DFT results

H$_6$Cd$_2$SeSBr$_6$ [P1] by r2SCAN+D3(BJ) (remark: doubtful: it includes the strain energy of another functional's geometry) => energy of mixing ΔE$_{mix}$ (reference states: H$_3$CdSBr$_3$ and H$_3$CdSeBr$_3$, both in space group P1) 0.282 meV atom⁻¹